First-principles data

DFT (PBEsol) gives the (001) face of tetragonal ZrScGe (#129) (slab thickness = 22.5 Å) a calculated band gap E$_{g}$ of 0.00 eV.
hybrid DFT (HSE06) gives the (100) face of tetragonal CrMn$_{2}$CGe (#140) (slab thickness = 10.4 Å) a calculated band gap E$_{g}$ of 0.00 eV.